TM predicts that trigonal Na<sub>2</sub>CeN<sub>2</sub> in No. 164 (remark: doubtful: the cell isn't fully relaxed) has a volume of 15.1 A^3/atom.

rSCAN predicts that La2Cu2Au3 in C2/m has a computed band gap E<sub>g</sub> of 0.00 eV.

SOGGA11 predicts that monoclinic Ta<sub>4</sub>Mo<sub>3</sub> in No. 12 (under biaxial strain of +1% in the (001) plane) has a volume of 17.3 A^3/atom.

PBEsol gives rhombohedral CuGeBiSe in No. 160 a computed band gap E<sub>g</sub> of 0.00 eV.

PET-OMat-S (machine-learned potential) gives tetragonal CaCo<sub>2</sub>Sn<sub>2</sub> in No. 139 a volume of 20.4 A^3/atom.

PBEsol gives orthorhombic BeHgGe<sub>2</sub>P<sub>4</sub> in No. 40 a volume of 19.6 A^3/atom.

HSE06 gives trigonal MgCd<sub>2</sub>Zn<sub>3</sub>S<sub>6</sub> in No. 156 (+2% biaxial strain parallel to (11-20), zero out-of-plane strain) a computed band gap E<sub>g</sub> of 2.41 eV.

HSEsol gives monoclinic YTiTa<sub>2</sub>O<sub>8</sub> in No. 3 a computed band gap E<sub>g</sub> of 2.20 eV.